Calculated properties

RPBE run on single Ir atom adsorbed at a close-packed step of Nb(110) (remark: the same calculation in r2SCAN+rVV10 missed its lab check on metal adatoms; the adatom is metastable, as it's lower once it enters or rearranges the surface; the slab's magnetism may be an artefact) finished: step-foot adsorption energy, E_ads = E(slab+atom) − E(slab) − E(atom) = -7.490 eV
r2SCAN+rVV10 run on a single Sb adatom at a close-packed step of Al(100) (remark: not checked against measurements) finished: step-foot adsorption energy, E_ads = E(slab+atom) − E(slab) − E(atom) = -3.615 eV
r2SCAN+rVV10 run on single Ni atom adsorbed at the B step edge (triangular microfacet) of Au(111) (remark: this method missed its lab check on metal adatoms; the adatom is metastable, as it's lower once it enters or rearranges the surface) finished: step-foot adsorption energy, E_ads = E(slab+atom) − E(slab) − E(atom) = -3.755 eV
r2SCAN+rVV10 run on single Sn adatom at an A step (with a square microfacet) of Zn(0001) (remark: this method missed its lab check on metal adatoms) finished: step-foot adsorption energy, E_ads = E(slab+atom) − E(slab) − E(atom) = -3.670 eV